First-principles data

Calculations on the point defect P(C) in 4H-SiC (Wyckoff 2a site, 4-fold coordinated by Si, mean neighbour distance 1.89 Å) with r²SCAN yield a Bader charge of the P atom in charge state +1 of -2.18 e. Calculations on iPr-amd adsorbed on Al/Co-terminated CoAl(110) (iPr-amd: N,N'-diisopropylacetamidinate) with RPBE//rev-vdW-DF2 (remark: the same calculation in rev-vdW-DF2 missed its lab check) yield a ΔE_form with CH4, NH3 and H2 gases as the energy reference of 8.96 eV. Calculations on reacted H2O2 (split into H2O (with no bond to the surface) and O (on Si)) on Si(100)-(2×1), with one NH2 and one H on each dimer, and every NH2 on the same side of the row (coverage 0.85 per nm²) with r2SCAN on r2SCAN+rVV10 geometries (remark: other products may be lower) yield a ΔE_vac (adsorbate-covered minus adsorbate-free surface) of 0.46 eV. With HSE06 on r2SCAN geometries, we obtain for an H atom (neighbours Ga at 1.71 Å (which has 3 O), In at 2.06 Å (5 O); nearest O at 2.65 and 2.79 Å) at an O vacancy holding one H (charge +1; as H on metal; the missing O was bonded to 2 In, 1 Ga and 1 Zn; nearest metals Ga at 2.0 Å, In at 2.0 Å, In at 2.5 Å, Zn at 2.8 Å and Zn at 3.5 Å) in a-InGaZnO4 at a low density of 4.75 g/cm³ (remark: such values missed their lab check, which had only other elements; a learned potential made the glass) a ²H quadrupole coupling constant C_Q of 0.043 MHz and an asymmetry parameter of the nuclear quadrupole interaction of 0.65. With PBEsol ΔSCF on r2SCAN+rVV10 geometries, we obtain for a surface Al atom (bonded to 5 O, and to N of the adsorbate; 1.9 Å below the adsorbate-free surface's top heavy atom) beside intact adsorbed BuNH2 on amorphous Al2O3 surface at a coverage of 7.2 OH per nm² (surface coverage 0.90 nm⁻²) (remark: one small patch, and a learned potential made the glass; the surface is metastable, as it has a lower form) an Al 2p3/2 core-level shift with respect to the substrate line of 0.55 eV. With HSE, we obtain for a-ZrO2/a-Al2O3 interface with a nearby oxygen vacancy (a-ZrO2 side, 5.7 Å from interface 1, site with 3 Zr nearest neighbors) (remark: one site in one model; the glass itself may hold the carrier; this method missed its lab check; includes rebonding) a vertical charge transition level above the VBM of amorphous ZrO2 (charge 0 → +1) of 3.52 eV, a relaxation energy after the vertical transition from charge 0 to +1 of 0.95 eV and a ΔQ between the relaxed geometries of charge states +1 and 0 of 5.5 amu^½ Å. With RPBE//rev-vdW-DF2, we obtain for ScHBr2 adsorbed on Al3Sc(111) exposing both Al and Sc atoms (remark: the same calculation in rev-vdW-DF2 missed its lab check) a formation energy referenced to solid Sc and gas-phase HBr and H2 of -4.51 eV. Calculations on the gas-phase dissociation PhCOOH⁻ → C7H5O2 (SMILES [O]C(=O)c1ccccc1) + H⁻ (parent molecule: benzoic acid) with ωB97M-V//ωB97X-D3(BJ) (remark: not checked against measurements) yield a 0 K dissociation energy of 4.07 eV. Calculations on bis(ethylcyclopentadienyl)ruthenium adsorbed on a full inhibitor layer of methanesulfonic acid (bound by MeSO3H + NH2* → CH3SO3* + NH3; 3.4 per nm²), less one molecule per cell, on amorphous Si3N4 with 4.3 NH2 and 4.3 NH per 100 Å² of surface (at a gas pressure of 10 Pa, in a 1.16 nm² simulation cell) with transition-state theory on r2SCAN+rVV10 (remark: not checked against measurements; one patch of a glass that a learned potential made; the slab has a lower form; with estimated vibrations) yield a log10 of the fractional coverage of physisorbed or chemisorbed intact molecules in equilibrium with the gas at 250 °C, not counting reactions of -6.7. With r2SCAN+rVV10 with PBEsol's Born charges and ε∞, we obtain for a (110)-oriented rock-salt MgO/BeO superlattice (1 and 1 cation planes in turn, stress-free, space group P21, pseudocubic axes a ≤ b, single domain at 0 K and fixed strain) (remark: not checked against measurements; the rock-salt cell is probably only metastable; r2SCAN+rVV10 misses the rise in permittivity seen in real (Be,Mg)O films) a relative permittivity perpendicular to the layers, evaluated between ±1 MV/cm of 7.66, a polarization induced by 1 MV/cm (normal to the layers, in the stiffer sense) of 0.59 μC/cm², an energy density stored at 1 MV/cm (normal to the layers, in the stiffer sense) of 0.29 J/cm³, a polarization induced by 1 MV/cm (normal to the layers, in the softer sense) of 0.59 μC/cm² and an energy density stored at 1 MV/cm (normal to the layers, in the softer sense) of 0.30 J/cm³. Calculations on L12 AlZr3 with TASK (remark: not checked against measurements) yield a Fermi surface area (both spin channels included) of 21.1 Å⁻², a vF (Fermi-surface average) of 4.41 ×10⁵ m/s and a N(EF) of 0.642 states/(eV atom). Calculations on one Mg dopant at a first-layer Pt lattice site of the Pt(111) slab with BEEF-vdW on rescaled rev-vdW-DF2 geometries (remark: the same calculation in rev-vdW-DF2 missed its lab check on pure metals) yield a Mg-for-Pt substitution energy vs. solid magnesium and platinum of -2.26 eV and a seg. energy (ref. like site at depth 4.6 Å, negative favors this site) of 0.20 eV. Calculations on a single gas-phase pair of neutral Ru and Hg atoms (lowest electronic state identified) with scalar-relativistic r2SCAN yield an ε_HOMO(R = 1.5 Å) of -4.18 eV, an ε_HOMO(R = 1.6 Å) of -4.17 eV, an ε_HOMO(R = 1.8 Å) of -4.02 eV, an ε_HOMO(R = 2 Å) of -3.61 eV, an ε_HOMO(R = 2.2 Å) of -4.23 eV and an ε_HOMO(R = 2.4 Å) of -4.36 eV. With r2SCAN ΔSCF on r2SCAN+rVV10 geometries, we obtain for a surface Ir atom (bonded to 9 Ir, and to B of the adsorbate; 0.1 Å above the adsorbate-free surface's top heavy atom) beside intact adsorbed BCl3 on Ir(111) (clean surface) (surface coverage 0.98 nm⁻²) (remark: its lab check passed, but had no case like this; at best metastable, as a reacted form is lower) an EB(Ir 4f7/2) (EF = 0, calibrated to one experimental line) of 60.37 eV, an Ir 4f7/2 core-level shift with respect to the substrate line of -0.44 eV, an Ir 4f7/2 core-level shift excluding final-state screening, relative to the same line of the substrate of -0.61 eV and a ΔBE_final(Ir 4f7/2) vs. substrate peak of 0.17 eV. Calculations on the gas-phase dissociative ionization e⁻ + MgMe → Mg + CH3⁺ + 2 e⁻ with r2SCAN-D4//ωB97X-D3(BJ) (remark: not checked against measurements) yield a thermochemical reaction threshold ΔE(0 K) of 11.30 eV. Calculations on gaseous SbCl3(PH3) (name: trichloro(phosphine)antimony) with CCSD(T)//ωB97X-D3(BJ) (remark: not checked against measurements) yield a VIE of 9.86 eV, a vertical electron affinity of 0.32 eV, an AEA (anion consists of loosely bound fragments) of 1.80 eV and a vertical photodetachment energy of the anion (loosely associated fragments) of 3.65 eV. Calculations on dissociation of adsorbed CNH into adsorbed CN and an adsorbed H atom on Si-terminated IrSi(011) (axes b < a < c) with RPBE//rev-vdW-DF2 yield an Ea from the adsorbed reactant of 1.33 eV. With PBE0-D3(BJ)//ωB97X-D3(BJ), we obtain for the gas-phase ion-pair formation e⁻ + BCl2(OiPr) → BCl2⁻ + OiPr⁺ (rearranged) + e⁻ (remark: not checked against measurements) a thermochemical reaction threshold ΔE(0 K) of 10.16 eV. With PBE0-D3(BJ)//ωB97X-D3(BJ), we obtain for the gas-phase dissociation AlH(OSiMe3) → Al(OSiMe3) + H (remark: not checked against measurements) a bond dissociation energy at 0 K of 1.47 eV. Calculations on the reaction Hf(CH3CN)* + CH3CN(g) → Hf(CH3CN)2* at a top Hf atom (originally bonded to already come out onto the surface, 6.3 Å from its site, and has 6 F) on fluorine-terminated m-HfO2(-111) with a F surface density of 18.3 nm⁻² (for a reconstructed variant of the surface, lateral cell area 1.31 nm²) with rev-vdW-DF2//r2SCAN+rVV10 (remark: not checked against measurements; the surface has many rebuilt forms, and lower ones may exist; the surface is metastable, as it has a lower form) yield a reaction energy for uptake of the ligand of -1.53 eV. With PBEsol + spin-orbit coupling + Landauer transport, we obtain for the Σ11 (110) twist grain boundary in bcc W (remark: the same calculation in r2SCAN missed its lab check) a specific resistance (resistance × area) of 2.07 fΩ m², an average probability of electron reflection of 60.9 % and a Landauer conductance divided by cross-sectional area of 0.2935 ×10¹⁵ S/m². With PBEsol on rescaled r2SCAN geometries, we obtain for an unsupported (111) film with a thickness of 1.37 nm, made of Mo (space group Im-3m, #229) (15 monolayers, 300 K, transport along [10-1]) (remark: not checked against measurements) a width-normalised ballistic conductance for a chemical potential shift of -0.2 eV of 11.4 G₀/nm, a width-normalised ballistic conductance for a chemical potential shift of -0.1 eV of 9.37 G₀/nm, a width-normalised ballistic conductance for a chemical potential shift of +0.1 eV of 8.47 G₀/nm and a width-normalised ballistic conductance for a chemical potential shift of +0.2 eV of 7.47 G₀/nm. With r2SCAN with half a core hole, we obtain for an O atom (neighbours Zn at 1.99 Å (which has 4 O), Zn at 2.07 Å (5 O), In at 2.13 Å (4 O), In at 2.16 Å (4 O); 2.43 Å from the defect) at an O vacancy (charge 0; the missing O was bonded to 4 In; nearest metals In at 2.0 Å, In at 2.0 Å, In at 2.5 Å, In at 3.0 Å and Zn at 3.4 Å) in amorphous oxide with a metal composition of In:Ga:Zn = 10:1:1 (remark: such values missed their lab check; a learned potential made the glass; it may ionize in a larger cell) a defect-induced shift of the same atom's O K-edge onset of -0.31 eV and a defect-induced shift of the same atom's O K-edge absorption centroid of -0.69 eV. Calculations on H abstraction from adsorbed cyclo[CH(CH2CH3)CH2CH2CH2CH2] giving adsorbed cyclo[C(CH2CH3)CH2CH2CH2CH2] and adsorbed H on Ru/Si-terminated CsCl-type RuSi(110) with r2SCAN+rVV10//rev-vdW-DF2 (remark: the same calculation in rev-vdW-DF2 missed its lab check) yield an Ea from the adsorbed reactant of 1.44 eV and a TS energy vs. gas-phase reactant of 0.56 eV. Calculations on MoCl5 adsorbed on a full inhibitor layer of acetylacetone (enol) (bound by Hacac → C5H7O2* + ½ H2; 2.5 per nm²), less one molecule per cell, on bare Ru(0001) slab (simulation cell cross-section 1.57 nm²) with transition-state theory on rev-vdW-DF2//r2SCAN+rVV10 (remark: not checked against measurements; with estimated vibrations) yield an activation energy of non-dissociative desorption at 400 °C (Arrhenius) of 2.57 eV, a log10[k_des,mol (s⁻¹)] at 250 °C of -6.1, a log10[k_des,mol (s⁻¹)] at 400 °C of -0.6 and a log10[k_des,mol (s⁻¹)] at 550 °C of 2.9. With ωB97M-V//ωB97X-D3(BJ), we obtain for the gas-phase dissociation AsCl2(SH) → AsCl2 + SH (remark: not checked against measurements) a bond dissociation energy at 0 K of 2.46 eV. Calculations on the dissociation of gaseous GaH3(CO) into GaH3 and CO with CCSD(T)//ωB97X-D3(BJ) (remark: not checked against measurements) yield a bond dissociation energy at 0 K of 0.28 eV. With PBEsol ΔSCF on r2SCAN geometries, we obtain for the (N(O)–F(O)) defect complex in hafnium zirconium oxide (HfZrO4) (space group Pc, #7) (polar orthorhombic phase, Hf and Zr in alternate (001) planes, charge -2, on the O site with 2 Zr at 2.04 to 2.16 Å and 1 Hf at 2.13 Å and the O site with 2 Hf at 2.12 to 2.24 Å and 2 Zr at 2.15 to 2.26 Å, atom: N with 2 Zr at 2.12 to 2.13 Å, 2 Hf at 2.12 to 2.16 Å and 3 O at 2.59 to 2.69 Å, part of the defect) (remark: such values missed their lab check) a N 1s BE shift referenced to the nitrogen-on-oxygen defect with charge -1 of -0.02 eV. Calculations on an isolated pair of neutral Br and Au atoms (lowest electronic state found, relative to the separate atoms) with scalar-relativistic r2SCAN (remark: not checked against measurements) yield a V(r = 0.8 Å) of 599.6 eV, a V(r = 0.9 Å) of 367.1 eV, a V(r = 1 Å) of 225.8 eV, a V(r = 1.1 Å) of 140.0 eV, a V(r = 1.2 Å) of 87.45 eV and a V(r = 1.3 Å) of 54.63 eV. With r2SCAN ΔSCF on r2SCAN+rVV10 geometries, we obtain for a C atom (bonded to 3 H and N; one of 2 alike) of intact adsorbed HNMe2 on TiN(100) (clean surface) (surface coverage 0.86 nm⁻²) (remark: not checked against measurements; the hole is probably overscreened in this small cell) a core-level C 1s binding-energy shift (relative to C bonded to 3 H and N in gaseous HNMe2, after adding the adsorbate-free surface's work function) of -1.52 eV and a final-state (screening) part of the C 1s shift (relative to C bonded to 3 H and N in gaseous HNMe2, after adding the adsorbate-free surface's work function) of -2.37 eV. Calculations on the reaction SiCl* → Cl* + Si* on Si/Ti-terminated Ti5Si3(0001) with rev-vdW-DF2 (remark: not checked against measurements; the program warned about an electronic state) yield an energy change of the surface reaction, each species adsorbed on its own of -1.47 eV. With r²SCAN, we obtain for Mn on Ga's site in wurtzite GaN (space group P63mc) (in its lowest form at each charge) (remark: not checked against measurements) a relaxation volume ΔV_rel of the +1 charge state, Fermi energy at the valence band edge of -0.1 Å³, a relaxation volume in charge state +1 with the Fermi level at the conduction band minimum of 5.6 Å³, a sensitivity of the defect formation energy to biaxial tensile strain in the (001) plane, charge state +1, electron chemical potential at the VBM of -64 meV/%, a minimum ∂E_form/∂ε over orientations, uniaxial tension along [100] with lateral relaxation, charge state +1, Fermi level at Ev of -31 meV/% and a maximum strain derivative of the defect formation energy over orientations, uniaxial tension along [100], charge state +1, Fermi level at the VBM of -2 meV/%.